{"formula": "NiCu3", "sg": "Cmmm", "xc": "RPBE", "remark": "on (001)", "double-layer capacitance (RPBE) [μF/cm²]": 16.8, "RPBE potential of zero charge U_PZC [V]": -0.09}
{"formula": "Nb2 S6 Ti1", "sg": "P3m1", "xc": "RPBE", "remark": "on (0001)", "double-layer capacitance (RPBE) [μF/cm²]": 10.9, "RPBE potential of zero charge U_PZC [V]": 1.32}